Simulation summary

methylated a-SiO2 representing SiOCH, with surface densities of 2.8 nm⁻² for Si-CH3 and 1.4 nm⁻² for OH, reaction Ru(dmbd)(CO)3 → Ru(dmbd)(CO)2* + CO (Ru(dmbd)(CO)3 = tricarbonyl(2,3-dimethylbutadiene)ruthenium) at a full inhibitor layer of acetic acid (bound by AcOH + OH* → C2H3O2* + H2O; 0.7 per nm²), 1.45 nm² cell, gas at 10 Pa | transition-state theory on rev-vdW-DF2//r²SCAN+rVV10 (remark: not checked against measurements; an unconfirmed saddle; one patch of a glass that a learned potential made; the slab may have a lower form; with estimated vibrations) | E_a(from adsorbed state, 250 °C) in the Arrhenius rate law 1.64 eV | decadic logarithm of the rate coefficient in s⁻¹ for reaction out of the adsorbed state at 250 °C -2.8 | log10 of the backward rate constant (s⁻¹) at 250 °C 11.3 | log10 of the reactive sticking coefficient at 250 °C -17.4